Formula	Symmetry	Method	Result
MgHfTi	P4/nmm	r2SCAN	abs(m$_{spin}$) on Ti (SOC) 0.32 μB
MgC$_{2}$O$_{4}$	P2$_{1}$/c	r2SCAN shifted to the HSE06 gap	n (λ = 589 nm, E nearly ⊥ ab) 1.59; refractive index at 589 nm for light polarized along b 1.60; refractive index at 589 nm in a direction 4° from the a axis 1.85
intermetallic Y$_{2}$ZrIr$_{4}$Ga$_{3}$	P$\bar{4}$m2	r2SCAN	mean Bader basin volume V$_{Bader}$ of Y 15.5 Å³; mean Bader basin volume V$_{Bader}$ of Zr 14.2 Å³; mean Bader basin volume V$_{Bader}$ of Ir 25.1 Å³; mean Bader basin volume V$_{Bader}$ of Ga 14.2 Å³
Cs$_{2}$ZrI$_{5}$Br	I4mm	r2SCAN+rVV10	avg. Bader charge (Cs) 0.84 e; avg. Bader charge (Zr) 2.09 e; avg. Bader charge (I) -0.62 e; avg. Bader charge (Br) -0.66 e